| Formula | Symmetry | System | Method | Remark | Result |
|---|---|---|---|---|---|
| Fe2Pt | Fd-3m | platinum-site iridium, on 1 of 8 sublattice sites | PBEsol+DMFT | - | highest long-lived on-site d-electron moment in the paramagnetic (PM) phase 2.144 μ_B; largest instantaneous d-shell magnetic moment 2.543 μ_B |
| SrNi2Al9 | P6/mmm | - | WC | - | average DOS within approximately ±0.4 eV of the Fermi level 0.321 states/eV per atom |
| LiSr3NbO6 | R-3c | lithium-site platinum, on 1 of 4 sublattice sites | r2SCAN | - | substitution energy E_sub 4.47 eV |
| ScTl5S4 | C2/m | - | HSE06 | doubtful: it includes the strain energy of another functional's geometry | formation energy -0.82 eV per atom |
| Ba2CoWO6 | Fm-3m | - | WC | - | formation energy -2.37 eV per atom |
| Zr3AlO | Cmcm | neutral O vacancy, 30-atom cell, from the pure elements | MACE-MPA-0 (machine-learned potential) | - | ΔEf 5.71 eV |
| ZrV3C4 | R-3m | - | PET-MAD-S 1.6 (machine-learned potential) | - | wavenumber of the lowest-lying optical phonon at the Brillouin zone centre (negative if imaginary) 141.9 cm^-1 |
| Rb2PdF3Br | Amm2 | - | r2SCAN | - | unit cell dimension a 3.861 Å; unit cell dimension b 10.30 Å; unit-cell parameter c 7.949 Å; density ρ 4.354 g/cm³; mean NN distance 2.284 Å; shortest nearest-neighbor distance 1.975 Å |
| BaYAgTe3 | Cmcm | - | HSE06 | - | median photon energy of the optical transitions 4.743 eV |
| YCo2Si2(100) slab | I4/mmm | 5.7 Å thick layer | PET-OMat-S (machine-learned potential) | - | surface energy σ 2.03 J m⁻² |
| BaRuV2O8 | P-3m1 | (10-10) surface, 9.5 Å film | PBEsol | - | electron affinity 4.07 eV |
| Ba3Sr | Cmcm | - | r2SCAN | - | unit cell dimension a 9.998 Å; unit cell dimension b 14.12 Å; unit-cell parameter c 7.088 Å |